Compound; Space group; System; Functional; Result
fcc PdH; -; -; derived from the RPA on the volume (on r2SCAN's orbitals); theoretical density from the RPA equilibrium volume 10.44 g/cm³
orthorhombic TeF₆; -; -; r2SCAN+rVV10; cell volume per atom 13.7 Å³ per atom
TlPb₂BiO₄; Cmm2; -; hybrid DFT (HSE06); theoretical minimum direct band gap 1.90 eV
Co₂Pd₂Te; Fdd2; double counting: fixed, bands: pbesol, kelvin: 600; PBEsol+DMFT at 600 K with a fixed double counting, paramagnetic; "theoretical paramagnetic-phase band gap from dynamical mean-field theory 0.0 eV; m*/m_band (DMFT) 4.10; DMFT electronic specific heat coefficient per formula unit 142.8 mJ/(mol K²); largest persistent on-site moment along one axis in the paramagnetic DMFT solution 1.30 μB; largest equal-time local moment along one axis in DMFT 1.72 μB"
Nb₄Fe₄BeAl₁₅; P4̄m2; -; DFT (r2SCAN); "largest atom-resolved magnetic moment 2.65 μB; μ0M 0.00 T; magnitude of the spin polarisation P at the Fermi energy 0.00 %; energy change from FM to the most stable non-FM ordering -62 meV per magnetic atom"
ErYSeO₆; P2₁2₁2₁; -; r2SCAN+rVV10; "ρ 6.60 g/cm³; energy relative to competing phases 40 meV/atom"
Y₂MgO₄; P3̄m1; -; DFT (r2SCAN); net magnetization 0.00 μB/atom
CmSI; P2₁/c; -; r2SCAN+rVV10; formation enthalpy -1.95 eV/atom
GeC; C2/m; -; r2SCAN+rVV10; "ρ 4.37 g/cm³; energy relative to competing phases 78 meV/atom; energy of cohesion 5.81 eV/atom; Fermi-level density of states 0.06 per eV per atom"
Ir₂As₂S₅; Pc; -; the learned potential PET-MAD, at its own relaxed structure and not DFT's; "MLIP-relaxed volume 20.86 Å³ per atom; formation energy from a machine learning potential at its own optimized geometries -0.378 eV/atom; MLIP energy above competing phases (MLIP-relaxed structures) 86 meV/atom"
RaBaCuInS₄; P2₁/c; non-spin-polarized; DFT (r2SCAN); theoretical minimum direct band gap 1.62 eV
Bi₂IrO₅; P2₁/c; -; r2SCAN+rVV10; cell volume per atom 12.9 Å³ per atom